Calculated properties

ZrNF (space group Pmmn, orthorhombic), (001) face / HSE06, with the vacuum from r²SCAN+rVV10 / HSE06 E_vac − E_VBM at the most stable surface: 6.38 eV / depth of the HSE06 conduction band minimum below the vacuum level: 3.19 eV
LiBiO2 (space group P4/nmm, tetragonal), (001) face / HSE06, with the vacuum from r²SCAN+rVV10 / HSE06 E_vac − E_VBM at the most stable surface: 4.52 eV / depth of the HSE06 conduction band minimum below the vacuum level: 2.89 eV